Ga6P2As3Sb (space group Cm, #8), (010) facet, film thickness 17.9 Å by mBEEF => ionization potential 5.15 eV
wolframite-type InVO4 (space group P2/c), (001) surface, 9.8 Å film by PBEsol+U => ionization potential 6.70 eV
GaAlAsSb (space group Pmm2, #25), (100) facet, film thickness 18.8 Å by HSE06 => ionization potential 5.08 eV
KCd2F5 (space group Immm, #71), (100) facet, film thickness 8.7 Å by HSE06 => ionization potential 8.03 eV
AgSn2As3 (space group Cc, #9), (010) facet, film thickness 19.2 Å by HISS => ionization potential 4.83 eV
TiSn4S9Se (space group Cm), sheet, 2 layers by EV93 => ionization potential 5.83 eV
AgGaS2 (space group Pmn21), (010) surface, 15.8 Å film by r²SCAN => ionization potential 5.26 eV
YInI6, Va_I[0] center in a sheet, 32-site supercell by WC => ionization potential 4.93 eV
Bi2O2BrI (space group P4mm, #99), two-dimensional crystal, 1-layer-thick film by mTASK (remark: doubtful) => ionization potential 6.78 eV
HgZn4Se2Te3 (space group R3m, #160), (11-20) facet, film thickness 8.5 Å by AM05 => ionization potential 5.22 eV
Ca2Hf3O8 (space group C2/m, #12), (100) facet, film thickness 5.2 Å by HSEsol => ionization potential 5.13 eV
ScInZnSe3 (space group Cmcm, #63), (110) facet, film thickness 11.2 Å by r²SCAN => ionization potential 5.42 eV
SnGeSe2 (space group P21/c, #14), two-dimensional crystal, 2 monolayers by r²SCAN+rVV10 => ionization potential 4.84 eV
Mg2RuH6 (space group Fm-3m), (111) surface, 15.2 Å film by BLYP => ionization potential 5.01 eV
1T-hafnium diselenide (space group P-3m1, #164), two-dimensional crystal, 1-layer-thick film by r²SCAN => ionization potential 5.90 eV
SbAsTe3 (space group Pnma, #62), two-dimensional crystal, 3 monolayers by HSE06+D3 => ionization potential 4.98 eV
Cd2SnSiP4 (space group I-4, #82), (100) facet, film thickness 11.5 Å by r²SCAN => ionization potential 5.18 eV
Cd5S2Se3 (space group R3m), (11-20) surface, 4.2 Å film by vdW-DF3-opt2 => ionization potential 5.97 eV
Ag2CdSiTe4 (space group I-42m, #121), (100) facet, film thickness 15.7 Å by PBEsol => ionization potential 5.44 eV
Cd3Zn2S2Te3 (space group R3m, #160), (11-20) facet, film thickness 4.3 Å by HSE12s => ionization potential 6.22 eV
In3Al2N3P2 (space group Cm, #8), (010) facet, film thickness 7.2 Å by optB88-vdW => ionization potential 5.19 eV
Cs4RhO4 (space group I4/m), (100) surface, 8.6 Å film by HSE06 (remark: not the ground state) => ionization potential 2.87 eV
MgVI4 (space group P2/m), sheet, 2 layers by r²SCAN+D3(BJ) => ionization potential 5.29 eV
2H-tungsten telluride (space group P63/mmc, #194), two-dimensional crystal, 2 monolayers by LDA => ionization potential 4.96 eV